Simulation summary

In experiments on bulk BN (cubic, F-43m), the band gap is 6.4 eV.
Q: What does r2SCAN give for the c-boron nitride (110) surface (thickness t = 15.3 Å)?
A: The calculated band gap is 3.11 eV.

Task: estimate the PBEsol result for the ordered Mg0.75Hg0.25S0.25Te0.75 (11-20) surface in P3m1 (thickness t = 8.9 Å).
Answer: calculated band gap 1.70 eV

Q: What does PBE+D3(BJ) give for HfZrCl8 in P2?
A: The calculated band gap is 3.57 eV.

Task: estimate the HSE06@PBE result for SbAsTa2O8 in P1.
Answer: calculated band gap 3.76 eV